Simulation summary

Compound & Symmetry & Theory & Remark & m$_h$* (harmonic average over directions) [m₀] \\
\hline
BaSrScSbO$_6$ & Cm & PBEsol & doubtful & 1.675 \\
LiSr2AgP2 & P-6m2 & r2SCAN+D4 & - & 0.172 \\